r²SCAN gives a vacancy on the O sublattice (V$_{\mathrm{O}}$) in wurtzite BeO (charge -2, atom: Be with 3 O at 1.72 to 2.24 Å and 3 Be at 2.03 to 2.23 Å, 1.2 Å from the defect) (remark: leaves out electrons in basins with no nucleus) a QTAIM atomic charge of Be in the ground state of 1.59 e and a change in Be Bader charge relative to the perfect crystal of -0.13 e.
r²SCAN gives the Σ39 (111) twist grain boundary in fcc Rh (remark: not checked against measurements) a work of separation from the relaxed surface energies of the pristine crystal of 3.83 J m-2 and a single-crystal cleavage work parallel to the boundary planes of 4.51 J m-2.